| Crystal | Symmetry | Case | Functional | Result |
|---|---|---|---|---|
| ordered Sn$_{0.125}$Si$_{0.875}$ | P3m1, No. 156 | - | GFN1-xTB (tight binding) | near-Fermi-level density of states (DOS, window half-width ≈ 0.4 eV) 0.140 states/eV per atom |
| IrPt | Pmmn, No. 59 | - | DFT-PBE | near-Fermi-level density of states (DOS, window half-width ≈ 0.2 eV) 1.113 states/eV per atom; mean carrier speed at the Fermi energy 3.980 10⁵ m/s |
| bcc Fe (1 1 0) | - | 10.0 Å film | DFT-PBE | near-Fermi-level density of states (DOS, window half-width ≈ 0.2 eV) 1.108 states/eV per atom; max. atomic spin moment m$_s$ 2.640 μB |
| MnP-type IrSi (0 0 1) | - | 12.5 Å film | DFT-PBEsol | near-Fermi-level density of states (DOS, window half-width ≈ 0.2 eV) 0.463 states/eV per atom |
| InAl2N3 | P3m1 | (11-20) surface, 4.9 Å film | PET-MAD-S 1.6 (machine-learned potential) | surface formation energy 1.90 J m-2 |
| AsLi$_2$O$_6$Sb | R3, No. 146 | - | SevenNet-l3i5 (machine-learned potential) | formation energy -1.62 eV/atom |
| AlB$_2$N$_2$P | Imm2, No. 44 | - | MACE-MPA-0 (machine-learned potential) | wavenumber of the lowest-lying optical phonon at the Brillouin zone centre (negative if imaginary) 160.3 cm-1 |
| NbS2 | P63mc | sheet, 1 layer | DFT (LDA) | WF 5.51 eV |